DFT results

We ran r2SCAN on a Fe substitutional on Ir (Fe_Ir) in Ir1 Si1 (P213) (1 of 16 replaced) and found that its unit-cell edge length a is 4.721 Å, its average of the 13 shortest interatomic distances from the doping site is 2.666 Å and its relative change in volume per atom is -1.220 %. When an Al substitutional on Si (Al_Si) (next to 5 Si and 5 W) in Ge1 Si3 W2 (Aem2) (5.56% Al-doped) is calculated with LDA, the unit-cell edge length a is 9.086 Å, the b-axis length is 4.544 Å, the c-axis length is 7.895 Å, the average of the 10 shortest interatomic distances from the doping site is 2.639 Å and the relative change in volume per atom is 0.370 %. We ran PBE on an O substitutional on C (O_C) (4-fold site) in Al6 C3 N2 (R-3m) (16.7% O-doped) and found that its unit-cell edge length a is 3.254 Å, its c-axis length is 41.81 Å, its average of the 4 shortest interatomic distances from the doping site is 2.167 Å and its relative change in volume per atom is 0.860 %. When a Ga substitutional on Ge (Ga_Ge) (site 2 of 2) in Ge2 Hf1 O8 Zr1 (I-4) (12.5% Ga-doped) is calculated with r2SCAN, the unit-cell edge length a is 4.875 Å, the c-axis length is 10.53 Å, the average of the 4 shortest interatomic distances from the doping site is 1.857 Å and the relative change in volume per atom is 0.498 %. We ran PBE on Hf2NP (R-3m) and found that its unit-cell edge length a is 3.408 Å, its c-axis length is 17.54 Å, its crystal density is 11.35 g/cm3, its mean NN distance is 2.379 Å and its closest atom–atom distance is 2.297 Å. We ran PBEsol on a P substitutional on C (P_C) (site 2 of 2) in C2 N3 Nb2 W3 (P3m1) (1 of 8 replaced) and found that its unit-cell edge length a is 2.929 Å, its c-axis length is 14.36 Å, its average of the 6 shortest interatomic distances from the doping site is 2.329 Å and its relative change in volume per atom is 1.994 %. We ran PBEsol on Al1 Ga1 N2 (P3m1) and found that its unit-cell edge length a is 3.147 Å and its c-axis length is 10.18 Å. When Sb2OTe2 (C2/m) is calculated with PBE+D3(BJ), the unit-cell edge length a is 11.74 Å, the b-axis length is 4.201 Å and the c-axis length is 11.06 Å. When Hf1 O8 Ti1 Zr2 (C222) is calculated with r2SCAN, the unit-cell edge length a is 5.575 Å, the b-axis length is 10.43 Å and the c-axis length is 5.582 Å. We ran PBE on N5 Ti3 Zr2 (C2/m) and found that its unit-cell edge length a is 10.33 Å, its b-axis length is 3.118 Å and its c-axis length is 7.624 Å. When AgInTe2 (R3m) is calculated with PBEsol, the unit-cell edge length a is 4.578 Å, the c-axis length is 21.98 Å, the crystal density is 5.966 g/cm3, the mean NN distance is 2.742 Å and the closest atom–atom distance is 2.700 Å. In the lab, AgInTe2 (chalcopyrite, I-42d) shows a density of 6.12 g/cm³ (X-ray). We ran PBEsol on an Al substitutional on Co (Al_Co) in Co1 Fe1 Ni1 Pt1 (Pmmm) (1 of 8 replaced) and found that its unit-cell edge length a is 3.595 Å, its b-axis length is 3.629 Å, its c-axis length is 3.682 Å, its average of the 12 shortest interatomic distances from the doping site is 2.603 Å and its relative change in volume per atom is 0.605 %.